Calculated properties

* barium hexafluorostannate (BaSnF6) (space group R-3m, No. 166): HSE06 crystal density 4.974 g cm⁻³, mean nearest-neighbor separation 2.079 Å, a 7.559 Å, lattice constant c 7.490 Å, ⟨d<sub>NN</sub>⟩ (Sn site, 6-fold coordination) 1.974 Å
* SnPbInI7 (space group Cm): r2SCAN computed bandgap energy 1.71 eV
* Mn2RhIn (space group F-43m): PBEsol (remark: not the ground state) computed bandgap energy 0.00 eV
* L12 Sn<sub>3</sub>La (space group No. 221): rSCAN (remark: doubtful) DOS within ~0.2 eV of E<sub>F</sub> 0.565 states/eV per atom
* In2Al4N3Sb3 (space group P3m1): MACE-MPA-0 (machine-learned potential) (remark: doubtful: it relaxed to a cell whose proportions differ from the given one's by over 8%) lowest ω<sub>opt</sub>(Γ) (< 0 if imaginary) 28.15 cm⁻¹
* ZnGa<sub>3</sub>Ir<sub>4</sub> (space group No. 123): LDA DOS within ~0.2 eV of E<sub>F</sub> 0.184 states/eV per atom
* ICl<sub>3</sub> (space group No. 2): r2SCAN+D3(BJ) computed bandgap energy 1.80 eV
* NiV<sub>2</sub>Si<sub>2</sub> (space group No. 71), using the Nb<sub>2</sub>NiSi<sub>2</sub> cell parameters: SevenNet-0 (machine-learned potential) lowest ω<sub>opt</sub>(Γ) (< 0 if imaginary) 65.07 cm⁻¹
* CuTa<sub>3</sub> (space group No. 123): r2SCAN volume per atom 16.5 Å³ per atom
* Be<sub>2</sub>LiNaSb<sub>2</sub> (space group No. 164): RPA@r2SCAN (remark: doubtful: it includes the strain energy of another functional's geometry) formation energy from the elements -0.31 eV per atom
* RhIrBaP<sub>2</sub> (space group No. 119): LAK formation energy from the elements -1.01 eV per atom
* BaSiCl<sub>5</sub>F (space group No. 107): AM05 conduction-band effective mass 0.79 m_0